compound, symmetry, system, method, remark, result
Pb4Sn2Mg2Te7S, P1, -, DFT-HSE06, -, energy of formation -0.54 eV/atom
PdTa, P4/nmm, "(110) slab, t_film = 9.3 Å", DFT-r2SCAN, -, surface energy 2.28 J/m2
Ga₆PdBa, P4/mmm, "Cu(Pd), sublattice concentration 1/4", DFT-HSE06, -, density of states within about 0.4 eV of the Fermi level 0.251 states/eV per atom
Ir₂PuSi₂, P4/nmm, "Ga(Si) (4-fold site), 12.5% Ga-doped", DFT-r2SCAN, not the ground state, density of states within about 0.4 eV of the Fermi level 0.871 states/eV per atom; spin polarisation near the Fermi level 46.26 %; net spin moment of the cell 20.28 μB; largest spin moment on one atom 4.930 μB
In₇As₅Sb₂, Immm, "Va(In)× (site 3 of 4), supercell of 28 atoms", DFT-r2SCAN, -, mean outward shift of the defect site's first shell of neighbours 0.080 Å; largest shift of a host atom 0.149 Å
Zn₂MgS₃, I-4m2, "Sᵢ×, 30-atom cell, chemical potentials of the pure elements", DFT-r2SCAN, -, defect formation energy 1.47 eV
Fe₄ZnMnO₈, F-43m, "Hᵢ×, 28-atom cell, chemical potentials of the pure elements", DFT-HSE06, doubtful: it includes the strain energy of another functional's geometry, defect formation energy 1.10 eV
Y6CoCu5, C2/m, "Au substituting for Cu (site 2 of 3), 1 in 10", DFT-HSE06, -, density of states within about 0.4 eV of the Fermi level 0.553 states/eV per atom
Sn₅AgSr₂, I4mm, "Va(Sn)× (8-fold site), supercell of 32 atoms", DFT-PBEsol, -, density of states within about 0.4 eV of the Fermi level 0.446 states/eV per atom
MnWTa₂, Pmma, "(100) slab, t_film = 8.9 Å", DFT-r2SCAN, -, surface energy 3.08 J/m2
Ga₄Se₃Te₃, Cm, "Se(Te)× (site 2 of 3), 30-atom cell, chemical potentials of the pure elements", MS1, doubtful: it includes the strain energy of another functional's geometry, defect formation energy -0.44 eV
W₄B₃, C2/m, -, DFT-PBEsol, -, density of states within about 0.2 eV of the Fermi level 0.442 states/eV per atom; shear modulus (Hill average) 159.2 GPa; Young's modulus (Hill average) 411.9 GPa; Poisson's ratio (Hill average) 0.293; longitudinal speed of sound in a polycrystal 5.835 km/s; transverse speed of sound in a polycrystal 3.157 km/s